* amorphous InGaZnO4 with 6.9 OH/nm², band of the Ga-O stretch of O bonded to Ga and Si (mixed with the Si-O stretch of O bonded to Ga and Si; symmetric Si-C stretch of CH3 bonded to Si; one mode per cell) at the reacting site after the step O-H* + SiMe3(NMe2) → O-SiMe3* + HNMe2, 1.2 nm² surface cell: PBEsol (remark: one small patch, and a learned potential made the glass; the product may have lower forms) average interatomic distance in the bonds that stretch 1.775 angstrom
* the reaction Al(iPr-amd)(CH3)2* → Al(iPr-amd)(CH3)* + CH3* on Al/Cu-terminated η2-CuAl(001) (axes b < c < a), iPr-amd: N,N'-diisopropylacetamidinate: RPBE//rev-vdW-DF2 (remark: this method puts whole depositions too far uphill) reaction energy for separately adsorbed reactants and products -1.07 eV
* α-Al2O3 (space group R-3c), Mo on Al's site, net spin 2 μB at charge +1 and 3 μB at charge 0: r2SCAN (remark: such barriers missed their lab check, and real ones can be far lower) classical hole trapping barrier from configuration-coordinate potential energy curves, defect charge 0 before capture 0.73 eV, Marcus barrier for hole capture in charge state 0 0.66 eV
* amorphous 3:2:1 indium-gallium-zinc oxide, O atom (of a hydroxyl; neighbours Zn at 2.03 Å (which has 4 O), In at 2.23 Å (5 O), In at 2.24 Å (6 O); H at 0.969 Å; 0.97 Å from the defect) at interstitial H (charge +1; as a hydroxyl; nearest metals Zn at 2.3 Å, In at 2.4 Å, In at 2.6 Å, In at 2.7 Å and In at 3.5 Å): r2SCAN (remark: not checked against measurements; a learned potential made the glass; without the cell's charged background, about 0.2 eV higher per unit of positive charge; with the core hole its sign may differ) O 1s BE shift (initial state only) vs. mean O BE of the defect-free film 0.88 eV, O 1s binding energy shift without final-state effects, relative to the same atom in the absence of the defect 1.68 eV
* Al3Hf (space group I4/mmm), free-standing 2.88 nm thick (001) film, D022 structure, 13 atomic layers, both faces Al-terminated, 300 K, current along [110]: r2SCAN (remark: not checked against measurements) Sharvin conductance per unit width 14.4 G₀/nm, specific ballistic conductance Gb/A 0.388 ×10¹⁵ S/m², ratio of ballistic conductance per cross-sectional area to that of the bulk 0.834, electrical conductivity normalized to the bulk value for the same constant relaxation time 0.654
* Si on C's site near the interface of nitrided SiO2 on the polar faces of 4H-SiC, 0.4 Å into the 4H-SiC from interface 2, the C face, (000-1), of 4H-SiC against nitrided SiO2, at a site bonded to 1 O + 3 Si: HISS (remark: one site in one model; one charge is only metastable; a charge may be bound only by the small cell; the same calculation in HSE06 missed its lab check) thermodynamic charge-state transition energy (0/-1) measured from the valence band top of 4H-SiC 4.17 eV, thermodynamic charge-state transition energy (-1/-2) measured from the valence band top of 4H-SiC 4.48 eV
* formation of Si(CH2)(CH3)3 and H2 from Si(CH3)4 and a free H atom via gas-phase abstraction: transition-state theory with Eckart tunneling on ωB97M-V//ωB97X-D3(BJ) log10 of the bimolecular rate constant in cm³/(molecule·s) at 100 °C (high-pressure limit) -14.8, log10 of the bimolecular rate constant in cm³/(molecule·s) at 200 °C (high-pressure limit) -13.8, log10 of the bimolecular rate constant in cm³/(molecule·s) at 300 °C (high-pressure limit) -13.1, log10 of the bimolecular rate constant in cm³/(molecule·s) at 400 °C (high-pressure limit) -12.6
* Au/Ag(111) (single adatom, 1.5% biaxial compression): r2SCAN+rVV10 (remark: this method missed its lab check on metal adatoms) adsorption energy referenced to the isolated gas-phase atom (negative if bound) -3.006 eV
* zinc-blende CdTe (space group F-43m), interstitial Ag: r2SCAN+rVV10 with HSE06 band edges (remark: a lower state may be missing) maximum stable charge state, q_max 1 e, lower end of the stable charge-state range 0.00 e
* AlN(10-10) with 1 ML NH2 atop surface Al and 1 ML H atop surface N (one per site), band of the rock of NH2 bonded to Al (2 modes per cell) at the reacting site before the step N-H* + Hf(NEtMe)4 → N-Hf(NEtMe)3* + HNEtMe, 0.9 nm² surface cell: rev-vdW-DF2 (remark: not checked against measurements; less sure, as it couples to atoms that were held) IR intensity per cell with the field normal to the surface 0.2 km/mol
* Sr- and W-codoped o-Hf0.5Zr0.5O2 (Pca2₁), Sr at 6.25% and W at 6.25% of the cation sublattice, fully relaxed, single Hf14Zr14Sr2W2O64 SQS: HSE06 on r2SCAN+rVV10 geometries (remark: not checked against measurements) calculated band gap (counting any defect levels) 4.00 eV
* Si2N2O (space group Cmc21), (B_Si–B_Si) defect complex, charge -1, spin 1/2, about C1 symmetry, nucleus: O with 2 Si at 1.62 to 1.63 Å, 2.82 Å from the atom with the most spin: r2SCAN on HSE06 geometries ¹⁷O nuclear quadrupole coupling e²Qq/h -5.25 MHz, net unpaired spin inside the atomic Voronoi polyhedron 0.018 electrons
* subsurface interstitial N under the Mo/Si-terminated tetragonal MoSi2(110) surface, the most weakly bound atom of an adsorbed layer of 9.3 N atoms/nm² (5 per cell), with the others left on the surface, most stable site up to 2.15 Å deep: rev-vdW-DF2 (remark: the layer reconstructs the surface, and other reconstructions may be lower; a whole plane shifted sideways, so it may depend on the slab's size) max. host atom displacement (combined effect of all N in the cell) 1.24 angstrom, host-lattice strain energy per cell due to all N atoms 3.09 eV
* RuF5* + H* → RuF4* + HF* step on the (110) surface of RuAl with mixed Al/Ru termination: r2SCAN+rVV10//rev-vdW-DF2 (remark: this method puts whole depositions too far uphill; the energy of spin polarization is rev-vdW-DF2's; the slab's lower magnetic state isn't used) reaction energy for separately adsorbed reactants and products 0.42 eV
* V_N near the a-Al2O3/a-Si3N4 interface, 5.2 Å from interface 2 in a-Si3N4, coordinated by 3 Si: HSE06 (remark: one site in one model) integrated spin density in charge state -2 1 μB, smallest Si-Si interatomic distance across the vacant site (charge state -2) 2.28 angstrom, maximum Hirshfeld spin moment on a single atom (Si), charge state -2 0.45 μB
* SiC (space group P63mc), interstitial B at the C core of the Frank partial of vacancy type, 4H polytype, Burgers vector 1/4[0001], line along ⟨11-20⟩, fault plane (0001), lowest core structure found, one defect per 12.3 Å of line: HSE06 on r2SCAN geometries (remark: the same calculation in r2SCAN missed its lab check in Si; the clean core has a lower form, which was corrected for; the core shifts or is rebuilt, so it depends on the defects' spacing) segregation energy from the bulk (charge state +1) to the dislocation core (charge state 0), Fermi level at mid-gap, sign chosen so that positive means attraction 5.45 eV, binding energy to the dislocation in charge state +2 (positive = attractive) 4.48 eV
* O/H-Ge(110) (one H atop every surface Ge, 26.5 O per nm²), removal of one surface atom as Ge(g), 1.36 nm² supercell: RPBE//r2SCAN+rVV10 (remark: not checked against measurements; a rebuilt layer, which a real surface needn't reach; an upper bound) energy cost of removal at the easiest site found, with any ligands abstracted from the surface 4.54 eV
* clean rutile TiO2 (110) surface, ordered monolayer of the alcohol C4H10O (R-OH → RO* + H*, R = butyl, H* on a surface anion), 3.49 × 10¹⁴ molecules/cm², 2 per cell: r2SCAN+rVV10 on rev-vdW-DF2 geometries (remark: not checked against measurements; sensitive to the slab's thickness; protons moved, so the layer isn't quite the equation's product) grafting energy per molecule from the vapour onto the ungrafted surface (favourable when negative) -1.64 eV
* *WO(C2H5)Cl3 → *WO(C2H4)Cl3 + *H over W(110): harmonic transition-state theory on rev-vdW-DF2 (remark: this method missed its lab check on barriers) log10 kb (s⁻¹ per site, unit coverages) at 300 °C -1.0
* cleavage of the Al–P bond by HCl in water for the AlCl2(H2O)-PH2 cluster model of AlP, reactants plus 3 explicit H2O, preformed etchant complex conc. 1 M, incoming group attaches to the metal first: r2SCAN-D4/SMD//B3LYP-D4 (remark: this method missed its lab check; the metal has fewer neighbors than in many solids, so may react far more easily than its film; the metal may hold too few waters; ωB97M-V's barriers on metals are below measured ones) free energy of activation ΔG_act (25 °C, max. rise from reactants or any prior minimum) 53.6 kJ mol⁻¹, decadic logarithm of the Eyring–Polanyi rate per bond in s⁻¹ at 25 °C with the pre-formed etchant complex at 1 mol dm⁻³ 3.4
* α-cristobalite SiO2(101) slab with single (Q3) silanols at a coverage of 4.9 nm⁻², surface O atom (bonded to Si, and to Si of the adsorbate; 0.3 Å below the adsorbate-free surface's top heavy atom) beside the adsorbed product of the step O-SiH3* + N2H4 → O-SiH2(NHNH2)* + H2 (earlier: SiH3(NiPr2) binds at O-H and loses NiPr2 as HNiPr2), surface coverage 0.61 nm⁻²: HSE06 ΔSCF on r2SCAN+rVV10 geometries (remark: its lab check passed, but had no case like this; the product may have lower forms) BE(O 1s) relative to E_vac of the surface prior to adsorption (single-line experimental calibration) 537.78 eV, ΔEB(O 1s) relative to the substrate line -0.17 eV
* hydroxylated (0001) slab of wurtzite ZnO (bridging OH: 5.6 nm⁻²), O atom (in C2H6InO; bonded to H and In, and to Zn of the surface) of the adsorbed product of the step O-InEt2* + H2O → O-InEt(OH)* + C2H6 (earlier: InEt3 binds at O-H and loses Et as C2H6), surface coverage 0.92 nm⁻²: r2SCAN ΔSCF on r2SCAN+rVV10 geometries (remark: its lab check passed, but had no case like this; the slab has an unscreened polarization field; the slab's own field lowers the top's lines by roughly 0.2 eV against the substrate's; the product may have lower forms) BE(O 1s) relative to E_vac of the surface prior to adsorption (single-line experimental calibration) 534.65 eV, ΔEB(O 1s) relative to the substrate line 1.38 eV, O 1s CLS in the initial-state approximation, relative to the substrate peak 0.37 eV
* gaseous CBr2I2, name: dibromodiiodomethane: binary-encounter-Bethe (BEB) theory on Hartree-Fock orbitals with an ωB97M-V threshold (remark: this method missed its lab check) maximum total ionisation cross section by electron impact 19.4 Å²
* m-HfO2, (Nb_Hf–Sn_Hf) defect complex, minimum-energy configuration at every charge state: DD-r2SCAN (remark: the supercell may bias an open shell's anisotropy; not checked against measurements) strain derivative of the defect formation energy, dE_f/dε, for biaxial tension in the (001) plane, q = -2, EF at the VBM -272 meV/%, dE_f/dε (uniaxial stress ∥ [100], tensile ε > 0, q = -2, EF = E_VBM) -183 meV/%
* Cl on O's site in amorphous Ga-Zn oxide (Ga:Zn = 2:1), at an O site originally bonded to Ga at 1.84 Å, Ga at 1.86 Å, Ga at 1.87 Å: HSE06 (relaxed in HSE06) (remark: a learned potential made the glass; not checked against measurements; one site in one model) Fermi level, counted upwards from the conduction band minimum, at which the ion takes two electrons and parts into a neutral O vacancy and a distant ion (charge +1) -0.62 eV
* NH3-assisted hydrolysis of the Ge–Si bond in the SiGe cluster model Ge(SiH3)2(OH)-SiH3 in aqueous solution, 3 added explicit waters, c(etchant) = 1 mol/L, along the associative path: ωB97M-V/SMD//B3LYP-D4 (remark: this method missed its lab check; no saddle was found, so a constrained structure stands in for it) Gibbs free energy change ΔG on going from the separated reactants to the second TS (Ge–Si scission) at 25 °C 120.2 kJ mol⁻¹
* HfZrO4 (space group Pc), Ti on Hf's site, net spin 1 μB at charge +1 and 0 μB at charge 0: DD-r2SCAN (remark: the same atoms are lower as another defect; such values missed their lab check) classical (Franck-Condon) emission energy for radiative electron capture at charge +1 4.01 eV
* monoclinic-phase (001) HfO2 on top of a-SiO2, Hf atom (bonded to 5 O at 1.96 to 2.17 Å; 6.1 Å from the defect's centre; 1.2 Å into the monoclinic HfO2 from the interface) at an O vacancy with added 2 H (charge +4; 0.5 Å into the amorphous SiO2 from the interface) in a stack: HSE06 ΔSCF (remark: atoms' shifts narrowly missed their lab check; one small model of the interface; atoms move off their sites; the passivant doesn't stay bonded at the defect; the frozen core made Hf's shifts 21% too large in test molecules) Hf 4f CLS vs. the average BE in the defect-free m-HfO2 interior 1.55 eV
* non-polar orthorhombic (Pbcn) HfO2 with S on 1.56% of the anion sites, stress-free, Hf32O63S cell: LDA (remark: not checked against measurements) shortest pseudocubic lattice parameter 4.903 angstrom, pseudocubic lattice parameter bpc, with apc ≤ bpc ≤ cpc 5.157 angstrom, longest pseudocubic lattice parameter 5.650 angstrom
* diffusion of Ga along the Σ11 (113)[1-10] symmetric tilt GB in fcc Ir: r2SCAN (remark: this method missed its lab check) segregation energy, E_seg, with respect to the most stable bulk site in Ir (negative for attraction) -0.34 eV
* solid Ni(C11H25NPS)2 (C11H25NPS has SMILES CC(C)N=P([S-])(C(C)(C)C)C(C)(C)C), molecular crystal, sp. gr. P21/c, Z(primitive) = 4: rev-vdW-DF2 mass density 1.236 g/cm3, lattice parameter along the unique axis 11.640 angstrom
* monoclinic ZrO2 (space group P21/c), Sr on Zr's site next to a vacancy of O, charge +1, spin 1/2, on the O site with 3 Zr at a mean 2.09 Å, about C1 symmetry, nucleus: Zr with 7 O at 2.03 to 2.26 Å, 2.17 Å from the atom with the most spin: HSE06 (remark: this charge is never the stable one; the isotropic part lacks core polarization) ⁹¹Zr anisotropic hyperfine coupling constant b (A∥ = a + 2b) -2.48 MHz